DFT results

Compound & Space group & Method & Result \\
\hline
tetragonal Al3 Ra1 Si1 & P4/nmm, No. 129 & r²SCAN & shear modulus 37 GPa; Young's modulus 90 GPa \\
monoclinic Ge1 O6 Pb1 Ti1 & P2$_1$/c, No. 14 & r2SCAN+rVV10 & density 7.25 g/cm³; energy above competing phases 34 meV/atom; cohesive energy 5.32 eV/atom \\